When MoO2Cl2 adsorbed on a full inhibitor layer of 1,3-diisopropylimidazol-2-ylidene (bound by IiPr + H* → C9H17N2*; 0.7 per nm²) on amorphous SiO2 with 4.1 OH per nm² (1.45 nm² cell, gas at 10 Pa) is calculated with transition-state theory on optB88-vdW//r2SCAN+rVV10 (remark: not checked against measurements; one patch of a glass that a learned potential made; the slab has a lower form; with estimated vibrations), the log10 of the equilibrium site occupancy (fraction of sites) by the intact molecule at 400 °C, neglecting reactions is -2.9.